{"formula": "FePt2Ni5", "sg": "Cmmm", "case": "neutral Pt-on-Ni antisite (site 1 of 3), 32-atom cell, from the pure elements", "xc": "DFT-r2SCAN", "remark": "doubtful: it includes the strain energy of another functional's geometry", "formation enthalpy [eV]": 0.18}
{"formula": "Al₃Co", "sg": "P6₃/mmc", "case": "neutral V_Co, 32-atom cell, Al-rich growth conditions", "xc": "AM05", "remark": "doubtful: it includes the strain energy of another functional's geometry", "formation enthalpy [eV]": 1.43}
{"formula": "GaCu₂Pt₉", "sg": "P4/mmm", "case": "neutral V_Cu, 48-atom supercell, elemental reference states", "xc": "optPBE-vdW", "remark": "doubtful: it includes the strain energy of another functional's geometry", "formation enthalpy [eV]": 0.83}
{"formula": "Sc₅SbTe₄", "sg": "I4/m", "case": "neutral Cᵢ, 30-atom supercell, elemental reference states", "xc": "PET-MAD-S 1.6 (machine-learned potential)", "formation enthalpy [eV]": 1.64}
{"formula": "phosphorus pentabromide", "sg": "Pbcm", "case": "neutral V_P, 48-atom cell, Br-rich growth conditions", "xc": "TM", "remark": "doubtful: it includes the strain energy of another functional's geometry", "formation enthalpy [eV]": -0.36}
{"formula": "U2RhSi3", "sg": "P6/mmm", "case": "neutral Rh-on-U antisite (next to 12 Si), 36-atom cell, from the pure elements", "xc": "DFT-PBEsol", "formation enthalpy [eV]": 0.94}
{"formula": "Sn₄AgAuPd₂", "sg": "P2/m", "case": "neutral V_Sn (next to 2 Ag, 1 Au and 3 Pd), 32-atom supercell, elemental reference states", "xc": "DFT-r2SCAN", "formation enthalpy [eV]": 1.59}
{"formula": "Ir₂Sc₂O₇", "sg": "Fd3̄m", "case": "neutral V_O (next to 4 Sc), 44-atom supercell, elemental reference states", "xc": "DFT-HSE06", "remark": "doubtful: it includes the strain energy of another functional's geometry", "formation enthalpy [eV]": 3.40}
{"formula": "In₇Rh₄Y₃", "sg": "P1̄", "case": "neutral Inᵢ, 28-atom supercell, elemental reference states", "xc": "SevenNet-l3i5 (machine-learned potential)", "formation enthalpy [eV]": 0.71}
{"formula": "BiCa₃O₆", "sg": "R3̄", "case": "neutral Ca_Bi (site 1 of 2), 40-atom supercell, elemental reference states", "xc": "vdW-DF3-opt2", "remark": "doubtful: it includes the strain energy of another functional's geometry", "formation enthalpy [eV]": 1.63}
{"formula": "Al₂Zn₃Ag₃", "sg": "C2/m", "case": "neutral Al_Ag (14-fold site), 32-atom supercell, elemental reference states", "xc": "DFT-r2SCAN", "formation enthalpy [eV]": 0.39}
{"formula": "AlTi₂C", "sg": "R3̄m", "case": "neutral Ti_Al, 28-atom supercell, elemental reference states", "xc": "DFT-PBEsol", "formation enthalpy [eV]": 1.07}
{"formula": "iron pyroborate", "sg": "P1̄", "case": "neutral V_O (site 5 of 5), 36-atom supercell, elemental reference states", "xc": "DFT-r2SCAN", "remark": "doubtful: it includes the strain energy of another functional's geometry", "formation enthalpy [eV]": 5.63}
{"formula": "Mg4Rh2Ag3", "sg": "P-3m1", "case": "neutral Mg-on-Rh antisite, 36-atom cell, from the pure elements", "xc": "DFT-HSE06", "remark": "doubtful: it includes the strain energy of another functional's geometry", "formation enthalpy [eV]": 1.55}
{"formula": "Pt₂Se₃Te", "case": "neutral V_Pt (next to 5 Se and 1 Te) in a sheet, 24-atom supercell, elemental reference states", "xc": "rVV10", "remark": "doubtful: the cell, or its vacuum, may be too small for this result", "formation enthalpy [eV]": 2.61}
{"formula": "Ga₆PAs₂Sb₃", "sg": "Cm", "case": "neutral P_Sb (site 1 of 3), 36-atom supercell, elemental reference states", "xc": "DFT (LDA)", "remark": "doubtful: it includes the strain energy of another functional's geometry", "formation enthalpy [eV]": -0.21}
{"formula": "AlCr₄Te₈", "sg": "F4̄3m", "case": "neutral V_Te (3-fold site), 26-atom supercell, elemental reference states", "xc": "rVV10", "remark": "doubtful: it includes the strain energy of another functional's geometry", "formation enthalpy [eV]": 1.73}
{"formula": "ZrTiPd14", "sg": "P4/mmm", "case": "neutral Pd vacancy (site 2 of 5), 32-atom cell, from the pure elements", "xc": "DFT-HSE06", "remark": "doubtful: it includes the strain energy of another functional's geometry", "formation enthalpy [eV]": 1.26}
{"formula": "Au₆Mg", "sg": "P4/mmm", "case": "neutral V_Au (8-fold site), 28-atom cell, Mg-rich growth conditions", "xc": "MACE-MPA-0 (machine-learned potential)", "formation enthalpy [eV]": 0.55}
{"formula": "Sn₃AuPd₁₂", "sg": "P4/mmm", "case": "neutral V_Pd (site 2 of 5), 32-atom supercell, elemental reference states", "xc": "DFT-PBEsol", "formation enthalpy [eV]": 1.37}
{"formula": "Ba2SiSe5", "sg": "Cm", "case": "neutral Se vacancy (site 3 of 4), 32-atom cell, from the pure elements", "xc": "r²SCAN+SOC", "remark": "doubtful: it includes the strain energy of another functional's geometry", "formation enthalpy [eV]": 0.23}
{"formula": "Ga₃Zr₂Mg₃", "sg": "Pmmm", "case": "neutral V_Zr, 32-atom supercell, elemental reference states", "xc": "DFT-PBEsol", "formation enthalpy [eV]": 2.15}
{"formula": "BiInAu", "sg": "P3m1", "case": "neutral Auᵢ, 36-atom supercell, elemental reference states", "xc": "DFT (LDA)", "remark": "doubtful: it includes the strain energy of another functional's geometry", "formation enthalpy [eV]": 0.44}
{"formula": "Mo₆V", "sg": "R3̄m", "case": "neutral v_Mo (next to 5 Mo and 3 V), 28-atom cell, Mo-rich growth conditions", "xc": "r²SCAN+D3(BJ)", "remark": "doubtful", "formation enthalpy [eV]": 4.05}